We ran r2SCAN+SOC on Ta5Al (No. 12) (external pressure of 9 GPa) and found that its near-Fermi-level density of states (DOS, window half-width ≈ 0.2 eV) is 0.750 states/eV per atom.